DFT results

Q: What does rVV10 give for a neutral Se vacancy (site 1 of 5) in Hf3Ti2Se10 in P-3m1 (45-atom cell)?
A: The density of electronic states g(E) within roughly 0.4 eV on either side of the Fermi level is 0.412 states/eV per atom.

Q: What does HSE06 give for V_Au⁰ (5-fold site) in tetragonal La₂Au₃AgAl₄ intermetallic in No. 115 (30-atom cell)?
A: The density of electronic states g(E) within roughly 0.4 eV on either side of the Fermi level is 0.466 states/eV per atom.

Task: estimate the optB88-vdW result for monoclinic ordered TiS₁.₅Te₀.₅ in No. 6.
Answer: density of electronic states g(E) within roughly 0.4 eV on either side of the Fermi level 0.397 states/eV per atom

Task: estimate the rVV10 result for Bi_Te in monoclinic copper telluride (Cu₂Te) in No. 12 (1 in 8).
Answer: density of electronic states g(E) within roughly 0.4 eV on either side of the Fermi level 0.299 states/eV per atom

Q: What does r2SCAN+SOC give for triclinic As₂Bi₃SbY₆ in No. 2?
A: The density of electronic states g(E) within roughly 0.4 eV on either side of the Fermi level is 0.162 states/eV per atom.

Q: What does HSE06 give for Sb_Bi in cubic BaInBi₄ intermetallic in No. 216 (6.25% Sb)?
A: The density of electronic states g(E) within roughly 0.4 eV on either side of the Fermi level is 0.417 states/eV per atom.

Q: What does r2SCAN+SOC give for Ge_Si in tetragonal vanadium silicide (VSi₂) in No. 139 (1 in 18)?
A: The density of electronic states g(E) within roughly 0.4 eV on either side of the Fermi level is 0.403 states/eV per atom.

Task: estimate the vdW-DF2 result for V_Al⁰ in tetragonal La₆YAl intermetallic in No. 123 (32-atom cell).
Answer: density of electronic states g(E) within roughly 0.4 eV on either side of the Fermi level 1.566 states/eV per atom

Q: What does HSEsol give for V_Zr⁰ (17-fold site) in hexagonal Ge₃OZr₅ in No. 193 (36-atom cell)?
A: The density of electronic states g(E) within roughly 0.4 eV on either side of the Fermi level is 0.327 states/eV per atom.

Q: What does r2SCAN+SOC give for hexagonal Ni₃InSn₂ intermetallic in No. 191?
A: The density of electronic states g(E) within roughly 0.4 eV on either side of the Fermi level is 0.413 states/eV per atom.

Task: estimate the PBEsol result for Nᵢ⁰ in tetragonal ordered Mg₀.₅Zn₀.₅Sc in No. 99 (32-atom cell).
Answer: density of electronic states g(E) within roughly 0.4 eV on either side of the Fermi level 0.926 states/eV per atom

Q: What does SCAN give for tetragonal lanthanum gold nitride (LaAuN) in No. 129?
A: The density of electronic states g(E) within roughly 0.4 eV on either side of the Fermi level is 0.301 states/eV per atom.

Q: What does r2SCAN+SOC give for Pb_Si in tetragonal Ge₂SiSr₅ in No. 140 (1 in 4)?
A: The density of electronic states g(E) within roughly 0.4 eV on either side of the Fermi level is 0.428 states/eV per atom.

Task: estimate the optB88-vdW result for orthorhombic Sr₅Au₂Ag intermetallic in No. 69.
Answer: density of electronic states g(E) within roughly 0.4 eV on either side of the Fermi level 0.613 states/eV per atom

Q: What does r2SCAN give for Co_Ni in trigonal Ba₆NiCu intermetallic in No. 163 (1 in 4)?
A: The density of electronic states g(E) within roughly 0.4 eV on either side of the Fermi level is 0.936 states/eV per atom.

Task: estimate the LDA result for P substituting for C in Ti4SiC2S in P-6m2 (1 in 8).
Answer: density of electronic states g(E) within roughly 0.4 eV on either side of the Fermi level 0.409 states/eV per atom

Q: What does HSE06 give for monoclinic Ti₂NbCo₆Pt₃ intermetallic in No. 6?
A: The density of electronic states g(E) within roughly 0.4 eV on either side of the Fermi level is 0.446 states/eV per atom.

Task: estimate the PBEsol result for Cu5NiAl6 in P2/m (remark: doubtful).
Answer: density of electronic states g(E) within roughly 0.4 eV on either side of the Fermi level 0.240 states/eV per atom

Q: What does r2SCAN+rVV10 give for cubic ZrMnZn₄ intermetallic in No. 216?
A: The density of electronic states g(E) within roughly 0.4 eV on either side of the Fermi level is 0.514 states/eV per atom, the DOS spin polarization near EF is -42.40 % and the maximum spin magnetic moment on a single atom is 3.414 μ_B.

Task: estimate the GFN1-xTB (tight binding) result for a neutral Ge vacancy (site 11 of 11) in SnGe11 in Pm (24-atom cell).
Answer: density of electronic states g(E) within roughly 0.4 eV on either side of the Fermi level 0.321 states/eV per atom

Q: What does AM05 give for hexagonal ScPdSn intermetallic in No. 190 (remark: doubtful)?
A: The density of electronic states g(E) within roughly 0.4 eV on either side of the Fermi level is 0.435 states/eV per atom.

Task: estimate the PBEsol result for H_O in η-Cu₂OTi₄ (1 in 4).
Answer: density of electronic states g(E) within roughly 0.4 eV on either side of the Fermi level 0.967 states/eV per atom, DOS spin polarization near EF -4.35 %, M_tot per cell 4.154 μ_B and maximum spin magnetic moment on a single atom 0.231 μ_B

Q: What does HSE06 give for Sn_Ti in corundum-type O₃Ti₂ (1 in 16)?
A: The density of electronic states g(E) within roughly 0.4 eV on either side of the Fermi level is 0.168 states/eV per atom.

Task: estimate the LDA result for Ag in Fm-3m (remark: doubtful).
Answer: density of electronic states g(E) within roughly 0.4 eV on either side of the Fermi level 0.286 states/eV per atom